1. initially bare GaN(10$\bar{1}$0) surface at HCl coverage of 4.1 nm⁻², 0.99 nm² cell: r²SCAN+rVV10 mean Bader charge (added Cl bonded to 1 Ga) -0.63 e, mean Cl-Ga bond length (added Cl bonded to 1 Ga) 2.172 Å
2. loss of one H atom from adsorbed CH$_2$OH to the Co/Si-terminated CoSi(100) surface, leaving CHOH* and H*: r²SCAN+rVV10//rev-vdW-DF2 (remark: not checked against measurements; the slab's lower magnetic state isn't used) reaction energy (each species adsorbed separately) 0.26 eV
3. reaction of [Cu(H$_2$O)$_6$]²⁺ with C$_6$H$_4$N$_3$⁻ in water to give [Cu(C$_6$H$_4$N$_3$)(H$_2$O)$_4$]⁺ and 2 H$_2$O, ligand, in any protonation state: benzotriazole: PBE0-D3(BJ)/SMD//B3LYP-D4 with 12 explicit outer waters (remark: the same calculation in ωB97M-V/SMD missed its lab check; the method's mean absolute error on like measurements is 2.2 log units) log10 of the binding constant at 25 °C 8.6
4. Ba-doped Sr$_3$Ti$_2$O$_7$ (Ruddlesden-Popper phase, 4 Sr replaced per 2 formula units), lowest arrangement found, stress-free, space group I4/mmm, the ideal Ruddlesden-Popper cell's axes a ≤ b, single domain at 0 K and fixed strain: DFT-LDA (remark: the same calculation in r2SCAN+rVV10 missed its lab check; a very soft mode makes the permittivity uncertain along one axis; functionals disagree over twofold along one direction; functionals disagree on whether it's polar) mean static permittivity 730, static permittivity along a 1080, static permittivity along b 1080, static permittivity along c 27.2
5. AlAs in F-43m, coherent twin boundary on (111), a rotation twin, with 2×10²⁰ free electrons per cm³: r²SCAN expansion normal to the fault 0.01 Å
6. gas-phase fragmentation of CF$_3$CH$_2$OH⁺ to H⁺ and neutral OCH$_2$CF$_3$, parent molecule: 2,2,2-trifluoroethanol: ωB97M-V//ωB97X-D3(BJ) (remark: not checked against measurements) dissociation energy at 0 K 6.97 eV
7. dissociative electron attachment to gas-phase BI$_2$ yielding BI⁻ + I: CCSD(T)//ωB97X-D3(BJ) (remark: not checked against measurements) thermochemical threshold energy at 0 K 1.43 eV
8. pristine AlN (10$\bar{1}$0) facet, Si atom (bonded to 2 N and 2 C) of intact adsorbed SiMe2(NMe2)2, coverage 1.08 per nm²: PBEsol ΔSCF on r²SCAN+rVV10 geometries (remark: not checked against measurements; at best metastable, as a reacted form is lower) core-level Si 2p3/2 binding-energy shift (relative to Si bonded to 2 N and 2 C in gaseous SiMe2(NMe2)2) 1.51 eV